Compound & Symmetry & System & Method & Remark & Surface energy [J/m2] \\
\hline
RbVO3 & Pbcm & (010) surface, 5.7 Å film & mBEEF & doubtful: it includes the strain energy of another functional's geometry & 0.25 \\